DFT results

Within DFT (PBEsol), Cu₂Ni₅Co (Pm) is found to have an average nearest-neighbor distance around Ni (CN = 12) of 2.459 angstrom and an average nearest-neighbor distance around Co (CN = 12) of 2.463 angstrom.